Simulation summary

* trigonal ordered PtSe0.5S1.5 [P-3m1, no. 164]: rev-vdW-DF2 PtS2–PtSe2 mixing energy (P-3m1 endmembers as reference) 3.499 meV/atom